DFT-PBEsol predicts that Zr2HfC3 in Immm has a total EPC strength λ of 0.172 and a 300 K electron mean free path of 21.94 nm. DFT-PBEsol predicts that Zr3Ag in Pm-3n (at the lattice parameters of Zr3Zn) has a total EPC strength λ of 0.821 and a 300 K electron mean free path of 2.162 nm. DFT-r2SCAN gives TiTa3 in Cmcm (remark: doubtful) a total EPC strength λ of 1.801 and a 300 K electron mean free path of 1.238 nm. DFT-r2SCAN predicts that PtCuAl2 in Cmme has a total EPC strength λ of 0.284 and a 300 K electron mean free path of 14.59 nm.